* adsorbed In monomer at a type-B step (triangular microfacet) on Ru(0001): transition-state theory on r²SCAN+rVV10 with PBEsol's prefactor (remark: this method missed its lab check on barriers; the slab's magnetism may be an artefact; only a scale, as the barrier is under 3 kT) terrace diffusion hop rate per path at 100 °C 8.9e+10 s⁻¹, terrace diffusion hop rate per path at 250 °C 1.9e+11 s⁻¹, terrace diffusion hop rate per path at 400 °C 2.9e+11 s⁻¹
* amorphous InGaZnO4, metal atom (of those within 4 Å) whose 1s level changes most at interstitial H (charge +1): LAK ΔSCF on r²SCAN geometries (remark: not checked against measurements; a learned potential made the glass; some sites include a lasting rearrangement of the glass) intersite spread in the chemical shift of the Ga 2p photoelectron binding energy (1σ, restricted to the 26 sites where that atom is Ga) 0.24 eV, intersite spread in the chemical shift of the In 3d photoelectron binding energy (1σ, restricted to the 13 sites where that atom is In) 0.33 eV
* a-Y2O3, reaction Y-O + H2 → Y-H + H-O of one molecule with one Y-O bond, at one 2.29 Å bond picked for a low transition state, with the attacked Y bonded to 6 O, and the leaving O to 3 Y at angles of 104° and 151° to the bond: rev-vdW-DF2 on r²SCAN+rVV10 geometries (remark: barely checked against measurements; a learned potential made the glass; probably about 0.2 eV too low, to judge by coupled cluster on molecules; the search is unsure in glasses with a metal; includes the molecule's move from another atom, where it may react more easily; next to no barrier is left with zero-point energy; the attacked bond doesn't fully break) E_a (from the molecule's lowest state next to the bond) 0.05 eV
* SiH2Cl2(ads) → SiH2Cl(ads) + Cl(ads) on Si-terminated PtSi(011), axes b < a < c, at an Si precoverage of 15.8 nm⁻², 1.58 nm² cell: r²SCAN+rVV10//rev-vdW-DF2 (remark: not checked against measurements; the surface itself rearranges; the layer rearranges into a lower form than its reference; the search may have missed a lower arrangement of the layer) reaction energy relative to isolated adsorbed species, without coadsorbate interactions -1.11 eV
* 4H-carborundum (P63mc), vanadium-for-Si substitution adjacent to a S-for-C substitution, 4H polytype, charge +1, spin 1, on the quasi-cubic site of C and the quasi-cubic site of Si, about C3v symmetry, nucleus: S with 3 Si at 2.18 Å and 1 V at 2.31 Å, part of the defect, 2.31 Å from the atom with the most spin: r²SCAN on HSE06 geometries quadrupole coupling constant (QCC) eQV_zz/h for sulfur-33 7.17 MHz, spin density integrated over the atom's Voronoi cell 0.044 electrons
* isolated Ag adatom at the A-type step (square microfacet) of Pd(111): transition-state theory on PBEsol (remark: the same calculation in r2SCAN+rVV10 missed its lab check on barriers; the prefactor is assumed, and may be tenfold off) per-path rate constant for interlayer exchange down the step at 25 °C 3.6 s⁻¹, per-path rate constant for interlayer exchange down the step at 100 °C 780 s⁻¹, per-path rate constant for interlayer exchange down the step at 250 °C 350000 s⁻¹, per-path rate constant for interlayer exchange down the step at 400 °C 1e+07 s⁻¹
* pristine amorphous Al2O3, etch step CF3I(g) → CF3 (on 1 O) + I (on 1 Al), with the surface's O-Al and O-Al formed, and O-Al parted (CF3I breaking its C-I bond), 1.11 nm² cell: RPBE//r²SCAN+rVV10 (remark: not checked against measurements; one patch of a glass that a learned potential made) adsorption energy E_ads before reaction (negative = exothermic) -0.06 eV, reaction energy from separated reactants to product -0.81 eV
* reaction Al(MeCp)(CH3)* → Al(MeCp)* + CH3* on Al-terminated D023-ZrAl3(110): harmonic transition-state theory on RPBE//rev-vdW-DF2 log10(k_1/s⁻¹), forward step, T = 200 °C 10.9, log10(k_1/s⁻¹), forward step, T = 300 °C 11.1, log10(k_1/s⁻¹), forward step, T = 400 °C 11.3, log10(k_rev/s⁻¹) at 300 °C, per site at unit coverages 7.9
* m-hafnium(IV) oxide, Zr(Hf)-F(O) associate, charge 0, spin 1/2, on the O site with 3 Hf at a mean 2.08 Å, about C1 symmetry, nucleus: Hf with 7 O at 2.06 to 2.24 Å, 3.36 Å from the atom with the most spin: PBEsol on HSE06 geometries (remark: hardly checked against measurements for such a metal; the isotropic part lacks core polarization) isotropic hyperfine coupling constant of ¹⁷⁷Hf -5.34 MHz, ¹⁷⁷Hf anisotropic hyperfine parameter b (A∥ = a + 2b) 2.72 MHz
* interstitial O near the interface of SiO2 on the polar faces of Al0.25Ga0.75N, 0.4 Å into the amorphous SiO2 from interface 2, the N face, (000-1), of Al0.25Ga0.75N against SiO2, bonded to 1 N + 1 Si at charge +1, bonded to 1 Al + 1 Ga + 1 Si at charge -2, Fermi level at the VBM of Al0.25Ga0.75N, against O2 molecules: HISS (remark: one site in one model; not converged with the cell's size; not checked against measurements) defect formation energy E_f for q = -2 6.82 eV
* aqueous hydrolysis of the Si–O bond in the Ga silicate model cluster SiF3-OGa(OH)2(H2O) with the assistance of H3PO4, 3 further explicit waters, etchant at 1 mol/L, associative path: ωB97M-V/C-PCM//B3LYP-D4 (remark: this method missed its lab check; the change with temperature is unreliable; the vibrations don't confirm a saddle; the metal has fewer neighbors than in many solids, so may react far more easily than its film; the metal may hold too few waters; forms with a further bridge, which can be much lower, were left out) common logarithm of the transition-state theory (TST) rate per bond per second in 1 molar etchant at 80 °C 7.2, common logarithm of the transition-state theory (TST) rate per bond per second in 1 molar etchant at 160 °C 7.2
* HfO2 + 12.5 at.% Sc (cation basis), orthorhombic Pbca, antipolar, with 3.12% of O sites empty to balance the dopant charge, clamped to the polar phase's (001) plane at +2% biaxial strain, in its own lowest orientation, one quasi-random Hf28Sc4O62 cell: HSE06 on r²SCAN+rVV10 geometries (remark: not checked against measurements) calculated band gap E_g (counting any defect levels) 5.3 eV
* gaseous Mn2(CO)10, name: dimanganese decacarbonyl: binary-encounter-Bethe (BEB) theory on G0W0 levels//ωB97X-D3(BJ) (remark: not checked against measurements) total electron impact ionisation cross-section at 8 eV 0.0176 Å², total electron impact ionisation cross-section at 10 eV 0.754 Å², total electron impact ionisation cross-section at 12 eV 1.83 Å², total electron impact ionisation cross-section at 15 eV 3.38 Å², total electron impact ionisation cross-section at 20 eV 9.33 Å², total electron impact ionisation cross-section at 30 eV 20.9 Å²
* MgF2 (110) surface, reaction Mg(acnac)2* → Mg vacancy + Mg(acnac)2(g) (acnac = 4-iminopent-2-en-2-olate) at a top Mg atom (originally bonded to 5 F), 1.58 nm² cell: RPBE//r²SCAN+rVV10 (remark: not checked against measurements; a state may be metastable) energy to desorb the etch product 0.51 eV
* exit-channel complex of the gas-phase MoF6 + GeH4 → MoHF5 + GeH3F ligand exchange, singlet: ωB97M-V//ωB97X-D3(BJ) (remark: not checked against measurements) H(298 K) − ΣH(free reactants, 298 K) 17.4 kJ mol⁻¹
* S at the Σ5 (310)[001] symmetric tilt grain boundary in bcc W, interstitial, 3.15 solute atoms per nm²: DFT (r2SCAN) (remark: the solute changed the boundary's structure) nearest-neighbour S–W spacing (minimum) 2.41 Å, sulfur solute charge by Bader partitioning -1.46 e, extra boundary-normal displacement of the grains compared with the clean boundary (positive = expansion) 0.23 Å